DFT results

When lutetium platinum arsenide (LuPtAs) (space group P6_3/mmc) is calculated with r2SCAN, the V/N is 19.3 Å3/atom.
We ran r2SCAN+rVV10 on K2MgSn2S6 (space group C2/m) and found that its V/N is 24.6 Å3/atom.
When magnesium iridium silicide (MgIr2Si) (space group P4/mmm) is calculated with r2SCAN, the V/N is 14.0 Å3/atom.
When copper tin antimonide (Cu4SnSb) (space group F-43m) is calculated with r2SCAN, the V/N is 15.6 Å3/atom.